Computed values

Formula; Space group; Case; Theory; Remark; log₁₀[Φ/(atoms m⁻¹ s⁻¹)] at 100 °C; log₁₀[Φ/(atoms m⁻¹ s⁻¹)] at 400 °C; log₁₀[Φ/(atoms m⁻¹ s⁻¹)] at 800 °C
Ir1 Si1; Pnma; interstitial fluorine diffusion, in its stable configuration F displaces Si and occupies its site, along [010], where diffusion is fastest, F2 pressure of 1 bar, dilute limit assumed, compound formation neglected; PBEsol + harmonic transition-state theory on rescaled r2SCAN geometries and vibrations; "not checked against measurements; the barrier along one axis is at rougher settings; one hop wasn't confirmed by a DFT saddle, so a barrier may be higher"; 1.7; 8.6; 11.9
Al3 Ru2; I4/mmm; interstitial bromine diffusion, parallel to the (001) plane, where diffusion is fastest, p(Br2) = 1 bar, dilute limit, compound formation neglected; PBEsol + harmonic transition-state theory on rescaled r2SCAN geometries and vibrations; "not checked against measurements; the small cell strains the interstitial, raising its energy; the small cell strains the saddle, raising its energy; reaching this path from the most stable site may cost more"; -87.7; -41.0; -19.3